First-principles data

When Cu2PbSe2Te (Imm2) is calculated with DFT (PBEsol), the DOS within ~0.2 eV of E_F is 0.620 states/eV per atom.
When RuIrO4 (Cmmm) (+3% uniaxial strain along [010], other dimensions held) is calculated with DFT (PBEsol), the DOS within ~0.2 eV of E_F is 0.500 states/eV per atom, the elastic strain energy is 13.53 meV atom⁻¹ and the applied uniaxial stress (σ > 0 for tension) is 13.82 GPa.
We ran v2-sregTM on full-Heusler MnCo2Al ((110) in-plane biaxial strain of +0.8%) and found that its DOS within ~0.2 eV of E_F is 0.503 states/eV per atom, its average Fermi velocity is 1.680 10⁵ m/s, its spin polarisation near the Fermi level is 84.49 % and its maximum atom-resolved spin moment is 2.610 μ_B.
When ZrS (P-62m) is calculated with HSE12s, the DOS within ~0.2 eV of E_F is 0.209 states/eV per atom.
When Co2AuSn (No. 123) is calculated with r2SCAN meta-GGA (remark: doubtful: it relaxed to a cell whose proportions differ from the given one's by over 8%), the DOS within ~0.2 eV of E_F is 0.610 states/eV per atom, the average Fermi velocity is 4.342 10⁵ m/s, the spin polarisation near the Fermi level is -46.87 % and the maximum atom-resolved spin moment is 1.692 μ_B.
When HfIrSn (F-43m) is calculated with HSE06 hybrid DFT, the DOS within ~0.2 eV of E_F is 0.951 states/eV per atom and the average Fermi velocity is 3.569 10⁵ m/s.
When Ru3Co4Ni (No. 6) is calculated with r2SCAN meta-GGA, the DOS within ~0.2 eV of E_F is 1.145 states/eV per atom, the spin polarisation near the Fermi level is -25.74 % and the maximum atom-resolved spin moment is 1.854 μ_B.
We ran r²SCAN+rVV10 on Ni2AgSn (No. 40) (under 4 GPa) and found that its DOS within ~0.2 eV of E_F is 0.592 states/eV per atom.
When MoIr2Co (No. 63) (ε_biax = +1.5% in the (001) plane, all other strains zero) is calculated with SG4, the DOS within ~0.2 eV of E_F is 0.895 states/eV per atom, the elastic strain energy is 14.10 meV atom⁻¹ and the mean biaxial stress (tension positive) is 11.11 GPa.
We ran r2SCAN meta-GGA on Ti2WAl3 (Cmmm) and found that its DOS within ~0.2 eV of E_F is 0.652 states/eV per atom.
We ran DFT-LDA on ordered TiSi0.75Ge0.25 (No. 10) (ε_[100] = +1.5%, uniaxial) and found that its DOS within ~0.2 eV of E_F is 0.565 states/eV per atom.
When YbPt5 (Cm) (-2% biaxial strain in the (001) plane) is calculated with DFT (PBEsol) (remark: doubtful: the average over energy may be far from the value at the Fermi level itself, and can even change the other way), the DOS within ~0.2 eV of E_F is 2.934 states/eV per atom.
We ran SCAN+rVV10 on Au4InSn2Sb (Pmm2) and found that its DOS within ~0.2 eV of E_F is 0.396 states/eV per atom.
When Co2Ag3Ni3 (No. 38) is calculated with SCAN+rVV10, the DOS within ~0.2 eV of E_F is 0.638 states/eV per atom, the spin polarisation near the Fermi level is -54.78 % and the maximum atom-resolved spin moment is 2.002 μ_B.
When BaMoBiO6 (No. 149) (using the BaMoSbO6 cell parameters) is calculated with DFT (PBEsol), the DOS within ~0.2 eV of E_F is 0.336 states/eV per atom.
We ran DFT-LDA on Sr2ZrTaO6 (Fm-3m) (-0.5% uniaxial strain along [110]) and found that its DOS within ~0.2 eV of E_F is 0.189 states/eV per atom.
When Y2Pt3PdGa2 (P3m1) is calculated with HSE06 hybrid DFT, the DOS within ~0.2 eV of E_F is 0.398 states/eV per atom.
When A15 V3Pt (No. 223) (under 4.5 GPa) is calculated with HSE06 hybrid DFT, the DOS within ~0.2 eV of E_F is 0.888 states/eV per atom.
When FePt4Zn (No. 123) ((001) in-plane biaxial strain of -1.5%) is calculated with HSE06 hybrid DFT, the DOS within ~0.2 eV of E_F is 0.343 states/eV per atom, the spin polarisation near the Fermi level is -21.11 % and the maximum atom-resolved spin moment is 3.502 μ_B.
When TaPd7 (I4/mmm) (+3% biaxial strain in the (110) plane) is calculated with optB86b-vdW, the DOS within ~0.2 eV of E_F is 0.493 states/eV per atom.
When CaRuC (P4/nmm) (at 6 GPa) is calculated with DFT (PBEsol), the DOS within ~0.2 eV of E_F is 0.523 states/eV per atom.
When Sc5Sb4Te (I4/m) is calculated with r²SCAN+SOC, the DOS within ~0.2 eV of E_F is 0.269 states/eV per atom.
We ran HSE06 hybrid DFT on TiAl3-type Pd3In (I4/mmm) (+3.6% shear strain between [100] and [001]) and found that its DOS within ~0.2 eV of E_F is 0.278 states/eV per atom and its average Fermi velocity is 9.221 10⁵ m/s.
When Ni3Al (I4/mmm) is calculated with HSE06 hybrid DFT (remark: doubtful: the average over energy may be far from the value at the Fermi level itself, and can even change the other way), the DOS within ~0.2 eV of E_F is 0.458 states/eV per atom.
When RhSn (C2/m) is calculated with TPSS, the DOS within ~0.2 eV of E_F is 0.268 states/eV per atom and the average Fermi velocity is 4.537 10⁵ m/s.
When MnCdAl2 (I4/mmm) is calculated with DFT-LDA (remark: not the ground state), the DOS within ~0.2 eV of E_F is 0.331 states/eV per atom, the average Fermi velocity is 2.883 10⁵ m/s, the spin polarisation near the Fermi level is 46.48 %, the Voigt–Reuss–Hill shear modulus is 65.25 GPa, the Young's modulus E in the Hill approximation is 167.6 GPa and the elastic stiffness constant C11 is 193.2 GPa.
We ran r2SCAN meta-GGA on Zr4GaSiC2 (No. 187) ((10-10) in-plane biaxial strain of +1.2%) and found that its DOS within ~0.2 eV of E_F is 0.349 states/eV per atom, its elastic strain energy is 4.327 meV atom⁻¹ and its mean biaxial stress (tension positive) is 3.443 GPa.
When BaYCu2Sn2 (No. 164) is calculated with HSE06 hybrid DFT, the DOS within ~0.2 eV of E_F is 0.343 states/eV per atom.
We ran DFT (PBEsol) on Sc2Pd3Ag (No. 99) ((001) in-plane biaxial strain of +2%) and found that its DOS within ~0.2 eV of E_F is 0.607 states/eV per atom, its elastic strain energy is 6.278 meV atom⁻¹ and its mean biaxial stress (tension positive) is 3.065 GPa.
When Mn5Fe3 (No. 65) is calculated with PBEsol+SOC, the DOS within ~0.2 eV of E_F is 1.504 states/eV per atom and the maximum atom-resolved spin moment is 0.001 μ_B.
We ran DFT (PBEsol) on Hf2Co6C (No. 225) (AFM, alternating (111) planes) and found that its DOS within ~0.2 eV of E_F is 0.966 states/eV per atom, its maximum atom-resolved spin moment is 0.000 μ_B and its relative energy (reference: run with ferromagnetic initial moments) is 9.66 meV per Co atom.
We ran r2SCAN meta-GGA on Co3Cd2 (P4/mmm) and found that its DOS within ~0.2 eV of E_F is 0.547 states/eV per atom and its maximum atom-resolved spin moment is 2.123 μ_B.